First-principles data

crystal	space group	system	functional	remark	dipolar hyperfine constant T for ⁴⁷Ti (A∥ = a_iso + 2T) [MHz]
monoclinic HfO2	P21/c	Ti on Hf's site next to Zr on Hf's site, charge -2, spin 1, about C1 symmetry, nucleus: Ti with 7 O at 2.14 to 2.34 Å, part of the defect and with the most spin	DD-PBE0 on HSE06 geometries	transition-metal guests' couplings missed their lab check; the orbital term is left out, and may be large	-3.04